First-principles data

Pt3Cu4 in C2/m, (100) surface, 10.4 Å film by PET-OMAD-S (machine-learned potential) → surface energy 1.8 J/m²